Computed values

We ran r2SCAN on N on O's site in HfZrO4 (space group Pc) (polar orthorhombic phase, Hf and Zr in alternate (001) planes, charge -1, at a 4-fold site of O, C1 symmetry) and found that its mean separation of the defect's nitrogen atom from 2 neighbouring hafnium atoms is 2.128 angstrom and its net integrated spin magnetization is 0 μ_B.